First-principles data

## Mg-Co-Ir-Sn compound Mg$_{4}$Co$_{3}$IrSn$_{4}$ (I$\bar{4}$2m, no. 121)
GGA-PBEsol results
formation energy: -0.19 eV per atom

## calcium platinum phosphide (CaPtP) (P$\bar{6}$m2, no. 187)
v2-sregTM results
density of states within about 0.2 eV of the Fermi level: 0.391 states/eV per atom
mean Fermi velocity: 7.010 10⁵ m/s